First-principles data

otherwise H-covered Ge(001)-2×1, reaction F* + H* → HF(g) (recombinative desorption) at neighbouring atoms of two dimers in one row (Ge-F and Sn-H), 2.56 nm² cell; transition-state theory on RPBE//r²SCAN+rVV10 (remark: r2SCAN+rVV10 missed its lab check on barriers); base-10 logarithm of the barrier-crossing rate constant in s⁻¹ at 300 °C: 1.1; base-10 logarithm of the barrier-crossing rate constant in s⁻¹ at 400 °C: 2.9; base-10 logarithm of the barrier-crossing rate constant in s⁻¹ at 500 °C: 4.2
otherwise H-covered Ge(110), reaction I* + H* → HI(g) (recombinative desorption) at two bonded surface atoms (Ge-I and Ge-H), 1.36 nm² cell; transition-state theory on r²SCAN+rVV10 (remark: this method missed its lab check on barriers; the products lie above the transition state); base-10 logarithm of the barrier-crossing rate constant in s⁻¹ at 300 °C: -3.8; base-10 logarithm of the barrier-crossing rate constant in s⁻¹ at 400 °C: -1.3; base-10 logarithm of the barrier-crossing rate constant in s⁻¹ at 500 °C: 0.7